Formula, Space group, Case, Method, Remark, Result
dissociation of an isolated AlFBr molecule into AlF and Br⁻ upon capture of a free electron, -, -, B2GP-PLYP-D3(BJ)//ωB97X-D3(BJ), not checked against measurements, thermochemical threshold energy at 0 K -0.99 eV
elementary step CH3C(O)O* → CH2C(O)O* + H* on O-covered Ir(111) with 9.7 preadsorbed O atoms per nm², -, 1.03 nm² cell, r2SCAN+rVV10//rev-vdW-DF2, "not checked against measurements; the layer rearranges into a higher form than its reference, and a lower one may exist; the search may have missed a lower arrangement of the layer", reaction energy (each species adsorbed separately) 1.10 eV
dissociation of adsorbed Zn(C2H5) into adsorbed Zn and C2H5 on the W(110) surface, -, -, harmonic transition-state theory on r2SCAN+rVV10//rev-vdW-DF2, the same calculation in rev-vdW-DF2 missed its lab check on barriers, "log10 of the forward rate constant in s⁻¹ (200 °C) 10.6; log10 of the forward rate constant in s⁻¹ (300 °C) 10.8; log10 of the forward rate constant in s⁻¹ (400 °C) 10.9; log10 of the backward rate constant in s⁻¹ (300 °C, per site at unit coverages) 4.5"
amorphous InGaZnO4 of low density (5.53 g/cm³), -, "Ga atom (bonded to 4 O; 3.97 Å from the defect) at an O vacancy holding one H (charge +1; as H on metal; the missing O was bonded to 3 In and 1 Ga; nearest metals Ga at 1.9 Å, In at 2.5 Å, In at 2.5 Å, In at 2.6 Å and Ga at 3.3 Å)", LAK on r2SCAN geometries, such values missed their lab check; a learned potential made the glass, quadrupole coupling C_Q of ⁷¹Ga 23.7 MHz
intermetallic Y3In5, Cmcm, "r2SCAN structure, axes b < a < c", LAK + Boltzmann transport with a constant mean free path, the same calculation in r2SCAN missed its lab check; the mean Hall coefficient's sign depends on the scattering that is assumed, apparent carrier density from the size of the mean Hall coefficient at 295 K 35.0 ×10²² cm⁻³; Hall mobility at 295 K per nm of mean free path 0.0760 cm²/(V s)
the gas-phase reaction Si(CH3)3(N(CH3)2) + SiCl(OSiH3)3 → SiCl(CH3)3 + Si(OSiH3)3(N(CH3)2), -, second reactant: a molecular model of a chloride; surface modeled: silica, transition-state theory with Eckart tunneling on PBE0-D3(BJ)//ωB97X-D3(BJ), "not checked against measurements; part of the path wasn't followed, so the barrier may be higher", "log10 of the rate constant in cm³ molecule⁻¹ s⁻¹ (100 °C, high-pressure limit) -33.2; log10 of the rate constant in cm³ molecule⁻¹ s⁻¹ (200 °C, high-pressure limit) -30.2; log10 of the rate constant in cm³ molecule⁻¹ s⁻¹ (300 °C, high-pressure limit) -28.2; log10 of the rate constant in cm³ molecule⁻¹ s⁻¹ (400 °C, high-pressure limit) -26.7"
loss of H⁺ from [Co(OH)2(H2O)4]⁺ to give [Co(OH)3(H2O)3] in water, -, -, PBE0-D3(BJ)/SMD//B3LYP-D4 with 12 explicit outer waters, the same calculation in ωB97M-V/SMD missed its lab check; the method's mean absolute error on like measurements is 2.2 log units, pKa at 25 °C 4.3
barium nickel boride BaNi12B6, R-3m, r2SCAN structure, r2SCAN + Boltzmann transport with a constant relaxation time, this method missed its lab check on Hall coefficients for a constant mean free path; a component's sign depends on the scattering that is assumed, ordinary weak-field Hall coefficient at 295 K (negative if electron-like) (field along a) -1.54 ×10⁻¹⁰ m³/C; ordinary weak-field Hall coefficient at 295 K (negative if electron-like) (field along c) -0.274 ×10⁻¹⁰ m³/C; ordinary weak-field Hall coefficient at 295 K (negative if electron-like) (averaged over directions) -1.12 ×10⁻¹⁰ m³/C
"tetragonal (P42/nmc) HfO2 with Gd on 12.5% of the cation sites, Si on 6.25% of the cation sites and compensating vacancies on 3.12% of the O sites", -, "stress-free, one quasi-random Hf26Gd4Si2O62 cell", r2SCAN, "the same calculation in r2SCAN+rVV10 missed its lab check; the tetragonal cell is distorted, and is tetragonal only on average", mean static permittivity (at fixed strain) 25.5; lowest principal static permittivity (at fixed strain) 21.6; middle principal static permittivity (at fixed strain) 26.4; highest principal static permittivity (at fixed strain) 28.5
YAG (Y3Al5O12), -, "point defect Ge_{Al}, on the 24d site with 4 O neighbours at a mean 1.77 Å", HSE06, -, "distance from the Ge atom to its nearest neighbour, O (charge +1) 1.75 Å; displacement of the Ge atom from the lattice site (charge +1) 0.00 Å; distance from the Ge atom to its nearest neighbour, O (charge -1) 1.98 Å; displacement of the Ge atom from the lattice site (charge -1) 0.31 Å"
quartz (SiO2), P3221, "Sn_{Si}–N_{O} complex, charge -1, atom: Sn with 1 N at 1.90 Å and 3 O at 1.95 to 1.97 Å, part of the defect", r2SCAN, -, Bader charge of Sn (ground state) 2.34 e
SiCl4 adsorbed on bare rutile TiO2(110), -, "coverage 0.87 per nm², intact", HSE06-D3//r2SCAN+rVV10, "not checked against measurements; depends on the slab's thickness; at best metastable, as a reacted form is lower in r2SCAN+rVV10", adsorption energy (negative if bound) -0.93 eV
3C-SiC, F-43m, "point defect Ba_{Si}, charge +2, 4 unpaired electrons, no free-carrier scattering, 1e20 defects/cm³, 300 K, relaxation-time approximation", HSE06 (partly with r2SCAN force constants) + T-matrix and Boltzmann transport, the same calculation in r2SCAN missed its lab check on dopants that give free carriers; the defect's scattering is probably a little low; leaves out scattering by the defect's spin or reorientation; may not be converged in the phonon mesh, phonon frequency (below which 50% of the heat is carried) 5.5 THz; phonon mean free path (below which 50% of the heat is carried) 140 nm
isolated neutral Mn–Kr diatomic system, -, lowest electronic state found, scalar-relativistic r2SCAN, -, highest occupied orbital energy (2 Å apart) -3.78 eV; highest occupied orbital energy (2.2 Å apart) -3.64 eV; highest occupied orbital energy (2.4 Å apart) -3.67 eV; highest occupied orbital energy (2.6 Å apart) -3.80 eV; highest occupied orbital energy (2.8 Å apart) -3.95 eV; highest occupied orbital energy (3 Å apart) -4.10 eV
"hydroxylated monoclinic HfO2(-111), with 2.3 terminal OH and 2.3 bridging OH per nm²", -, "band of the bend of CH bonded to two C (the 6th highest in wavenumber of 9 such; 3 modes per cell) at the reacting site after the step OH* + aniline → NHPh* + H2O, 1.3 nm² cell", PBEsol, not checked against measurements; the product may have lower forms, "infrared intensity (per cell, field normal to the surface) 4.2 km/mol"
the gas-phase reaction RuCl3 + H2 → RuHCl2 + HCl, -, -, PBE0-D3(BJ), -, magnitude of the transition state's imaginary frequency 641 cm-1; H-H distance in the transition state (breaking bond) 1.944 Å; Ru-Cl distance in the transition state (breaking bond) 2.395 Å; Cl-H distance in the transition state (forming bond) 1.794 Å; Ru-H distance in the transition state (forming bond) 1.566 Å
O-deficient orthorhombic Pca2_1 HfO2 with uncompensated vacancies on 3.12% of the O sites, -, "(111) film at +2% biaxial strain, Hf32O62 cell", r2SCAN+rVV10, -, mean Bader charge of Hf 2.65 e; mean Bader charge of O -1.37 e
"NH2- and NH-covered beta-phase Si3N4(0001) (6.0 and 6.0 per nm², respectively)", -, "C atom (in C9H21O3Ti; bonded to 3 H and C; one of 6 alike) of the adsorbed product of the step N-H* + Ti(OiPr)4 → N-Ti(OiPr)3* + iPrOH, coverage 0.67 per nm²", r2SCAN+rVV10, the product may have lower forms, bond length C-H 1.09 Å; bond length C-C 1.52 Å; height above the adsorbate-free surface's top heavy atom 3.0 Å
single Ga_Al defect 5.8 Å beneath the Al-terminated RuAl(100) surface, -, -, rev-vdW-DF2, -, height of Ga above the clean surface's top atoms -5.79 Å; displacement of Ga from the lattice site 0.00 Å; distance from Ga to the nearest Ru 2.58 Å; distance from Ga to the nearest Al 2.99 Å; Bader charge of Ga 0.42 e; largest displacement of a host atom 0.02 Å
additional Li atom dissolved in a-SiC:H (42% H), -, "charge +1, mean over cells", HSE06 on r2SCAN geometries, not checked against measurements; the glass is a bond-switching model, barrier to migrate 10 Å from its lowest site 0.57 eV
Σ49 (9-14)[11-2] symmetric tilt grain boundary in bcc Nb, -, -, r2SCAN, this method missed its lab check; a lower structure may exist, grain boundary energy 1.337 J/m²; excess volume per area 0.21 Å
transition state in the aqueous cleavage of the Si-H bond of Si(OSiH3)3-H (a cluster model of silicon's native oxide) by HCl, -, "3 further explicit waters, etchant at 1 mol/L, its parts already together, direct path with no adduct; at this point: Si-Cl forms, Si-H breaks and 2 H transfers", ωB97M-V/SMD//B3LYP-D4, -, Si-H Wiberg bond order (bond to the leaving group) 0.34; intrinsic atomic orbital charge on the central Si 1.69 e; intrinsic atomic orbital charge on the leaving H -0.22 e; Si-Cl Wiberg bond order (forming bond) 0.57
AlH2(N(CH3)3) adsorbed on Al-terminated Al3Ti(110), -, -, RPBE//rev-vdW-DF2, the same calculation in rev-vdW-DF2 missed its lab check, "formation energy (against Al(s), CH4(g), NH3(g) and H2(g)) 2.62 eV"
c-Si, -, "N_{i}–Ge_{Si} complex, charge 0, spin 1/2, about Cs symmetry, nucleus: Si with 4 Si at 2.37 to 2.46 Å, 3.31 Å from the atom with the most spin", PBEsol on HSE06 geometries, the isotropic part lacks core polarization, isotropic ²⁹Si hyperfine coupling a -71.7 MHz; axial ²⁹Si hyperfine coupling b (A∥ = a + 2b) 1.74 MHz
the transition state of the gas-phase addition RuO4 + H2 → RuO2(OH)2, -, singlet path, ωB97X-D3(BJ), -, H-H distance (breaking bond) 0.87 Å; H-H Mayer bond order (breaking bond) 0.70; H-O distance (forming bond) 1.59 Å; H-O Mayer bond order (forming bond) 0.18
PbTiO3 in its perovskite form, -, "(001) film at +2% biaxial strain, space group Amm2, pseudocubic axes a ≤ b, single domain at 0 K and fixed strain", LDA, "the same calculation in r2SCAN+rVV10 missed its lab check; the cell is polar, so this may be a frozen ferroelectric's response", permittivity between fields of ±1 MV/cm (normal to the film) 149; polarization induced by 1 MV/cm (normal to the film) 13.06 μC/cm²; energy density stored at 1 MV/cm (normal to the film) 6.38 J/cm³
"Ga-doped Ge (Fd-3m, 2.0×10²⁰ cm⁻³, 0.463 at.% substitutional Ga)", -, "periodic array of neutral dopants, at the undoped r2SCAN lattice, no spin-orbit coupling, conduction band edge taken at L", r2SCAN, not checked against measurements, Fermi level below the valence band edge (undoped host with as many holes in rigid bands) 0.153 eV; density of states at the Fermi level (undoped host with as many holes in rigid bands) 2.1e+21 per eV per cm³
Ru(acac)2(CO)2 adsorbed on Ru(0001) precovered with 13.2 Al per nm², -, "1.59 nm² cell, acac: acetylacetonate", rev-vdW-DF2, the surface itself rearranges; the search may have missed a lower arrangement of the layer, net Bader charge on the adsorbate -3.26 e; work function change on adsorption -0.58 eV; highest harmonic wavenumber of the adsorbate 3108 cm-1
the reaction CHCCCH* → CHCCC* + H* on Mo(110), -, -, optB88-vdW//rev-vdW-DF2, the same calculation in rev-vdW-DF2 missed its lab check, activation barrier from the adsorbed reactant 0.95 eV; energy of the transition state relative to the gas-phase reactant -4.53 eV
the Σ5 (110)/(7-10)[001] asymmetric tilt grain boundary in bcc Ta, -, -, PBEsol + spin-orbit coupling + Landauer transport, the same calculation in r2SCAN missed its lab check; may depend on the cell's size, specific resistance 0.778 fΩ m²; mean electron reflection probability (incident from the (110) grain) 57.3 %; mean electron reflection probability (incident from the (7-10) grain) 58.8 %; Landauer conductance per area 0.7458 ×10¹⁵ S/m²
"substrate-free ZrO2 film with a thickness of 8 cation layers, cut parallel to the (101) plane of the polar Pca21 crystal", -, "polar axis c, at +1.5% biaxial strain, bare", HSE06 on r2SCAN+rVV10 geometries, not checked against measurements; it may have no barrier to the lower form; only metastable; the k-mesh can miss a band edge, ionisation energy (polarization's positive face) 5.99 eV; ionisation energy (polarization's negative face) 7.35 eV; electron affinity (polarization's positive face) 1.47 eV; electron affinity (polarization's negative face) 2.83 eV; calculated band gap (counting any surface states) 4.52 eV
an isolated pair of neutral Si and Mo atoms, -, "lowest electronic state found, relative to the separate atoms", scalar-relativistic Hartree-Fock, not checked against measurements, interaction energy (1.1 Å apart) 71.78 eV; interaction energy (1.2 Å apart) 46.86 eV; interaction energy (1.3 Å apart) 30.34 eV; interaction energy (1.4 Å apart) 19.83 eV; interaction energy (1.5 Å apart) 13.06 eV; interaction energy (1.6 Å apart) 8.606 eV